Computed values

Crystal  Space group  Method  Formation energy [eV atom⁻¹]
Ag1 Au1 Sn1 Te3  Cc  HSE06  -0.17
Li5 N2 Ni1  P-3m1  PBE  -0.35